Computed values

| Crystal | Symmetry | Case | Method | Remark | Surface energy [J/m2] |
|---|---|---|---|---|---|
| Ba2IrO5 | Pnma | (102) surface | r2SCAN meta-GGA | - | 0.73 |
| Nb<sub>2</sub>FeCo<sub>2</sub>Sb<sub>3</sub>(0001) | No. 160 | - | r2SCAN meta-GGA | - | 0.21 |
| ZnCoSe<sub>2</sub>(100) | No. 115 | - | r2SCAN+rVV10 | - | 0.70 |
| AlSi3C3N | P3m1 | (10-12) surface | r2SCAN meta-GGA | may be polar | 3.22 |
| Fe2GaAl | Pmmm | (101) surface | r2SCAN meta-GGA | - | 1.49 |
| CsK<sub>2</sub>LiGe<sub>2</sub>Si<sub>2</sub>(010) | No. 62 | - | r2SCAN meta-GGA | perhaps lowered by a distortion | 0.32 |
| ScMn<sub>2</sub>GaGe(116) | No. 107 | - | r2SCAN meta-GGA | - | 1.28 |
| NaAlTe2 | Pmc21 | (130) surface | r2SCAN meta-GGA | - | 0.23 |
| ErCrCoSi2 | P4/nmm | (001) surface | r2SCAN meta-GGA | - | 2.16 |
| Rb<sub>3</sub>AsSe<sub>4</sub>(011) | No. 62 | - | r2SCAN meta-GGA | - | 0.20 |
| CdBr<sub>2</sub>Cl<sub>3</sub>(-111) | No. 2 | - | r2SCAN+rVV10 | - | 0.23 |
| trigonal TmFe2Te4(10-12) surface | P-3m1 | - | r2SCAN meta-GGA | - | 0.25 |
| Ba<sub>2</sub>Si(BF<sub>4</sub>)<sub>2</sub>F<sub>6</sub>(10-1) | No. 1 | - | r2SCAN meta-GGA | - | 0.32 |
| Li<sub>2</sub>VN<sub>2</sub>(103) | No. 137 | - | r2SCAN meta-GGA | - | 0.68 |
| Ti<sub>15</sub>TaN<sub>16</sub>S<sub>8</sub>(0001) | No. 156 | - | r2SCAN meta-GGA | - | 0.84 |
| Sr<sub>2</sub>Tc<sub>3</sub>O<sub>8</sub>(10-1) | No. 65 | - | r2SCAN meta-GGA | may be polar | 1.36 |
| Zr<sub>2</sub>N<sub>2</sub>Te(0001) | No. 194 | - | r2SCAN+rVV10 | - | 0.94 |
| Ti<sub>4</sub>CrMnInAl(110) | No. 25 | - | r2SCAN meta-GGA | - | 1.93 |
| TiTa<sub>2</sub>W<sub>2</sub>B<sub>4</sub>C<sub>3</sub>(10-11) | No. 187 | - | r2SCAN meta-GGA | - | 3.69 |
| NaMnC(001) | No. 129 | - | r2SCAN meta-GGA | - | 0.27 |
| CrSeI(10-13) | No. 156 | - | r2SCAN+rVV10 | may be polar | 0.43 |
| Re<sub>3</sub>Al(100) | No. 223 | - | DFT (PBEsol) | - | 2.40 |
| Zr<sub>2</sub>TaNb<sub>2</sub>Mn<sub>6</sub>Fe<sub>2</sub>Al<sub>2</sub>(101) | No. 82 | - | r2SCAN meta-GGA | - | 2.22 |
| Mn<sub>2</sub>Fe<sub>3</sub>Ge(21-30) | No. 194 | - | r2SCAN meta-GGA | - | 1.75 |
| NbCrSn4 | F222 | (001) surface | r2SCAN meta-GGA | - | 0.83 |
| Zr<sub>4</sub>Sb<sub>3</sub>(100) | No. 220 | - | r2SCAN meta-GGA | - | 1.19 |
| Mn<sub>4</sub>Al<sub>3</sub>Si<sub>5</sub>(100) | No. 99 | - | r2SCAN meta-GGA | - | 1.45 |
| NiPt(112) | No. 141 | - | r2SCAN meta-GGA | - | 1.74 |
| RbCuHfS<sub>3</sub>(010) | No. 63 | - | r2SCAN meta-GGA | - | 0.33 |
| MnNS(112) | No. 12 | - | r2SCAN+rVV10 | - | 0.45 |
| Cs<sub>8</sub>VAs<sub>14</sub>O<sub>3</sub>F(100) | No. 1 | - | r2SCAN+rVV10 | perhaps lowered by a distortion | 0.23 |
| Mo6Co5Si7 | C2/m | (310) surface, no spin | r2SCAN meta-GGA | - | 2.64 |